Computed values

Crystal	Case	Theory	Remark	Most stable charge state over the full Si bandgap [e]
near-interfacial oxygen vacancy in the Si4O5N2/Si(001) system	0.3 Å from interface 1 in a-Si4O5N2, coordinated by 2 Si	DFT-HSE06	one site in one model; shallow levels aren't counted	0.00
silicon dangling bond with three oxygen back bonds near the interface between SiO2 and Si(001) (model 4)	3.8 Å into the a-SiO2 from interface 1	DFT-HSE06	one site in one model; shallow levels aren't counted	1